Computed values

Formula  Symmetry  Method  Calculated minimum vertical band gap [eV]
SnNBr  R3̄m, no. 166  LDA  0.652